Calculated properties

With PBEsol+DMFT, we obtain for a NiCu(10-10) slab (No. 194) (6.4 Å thick) a maximum long-time d-shell magnetic moment in the paramagnetic phase of 0.570 μB, a largest instantaneous d-shell moment m_inst of 1.016 μB and a m*/m_band of 2.659.

Calculations on Si on the Bi site (Si_Bi) in orthorhombic bismuth chromite (substituted fraction x = 1/8) with PBEsol+DMFT (remark: not the ground state) yield a maximum long-time d-shell magnetic moment in the paramagnetic phase of 2.912 μB and a largest instantaneous d-shell moment m_inst of 3.051 μB.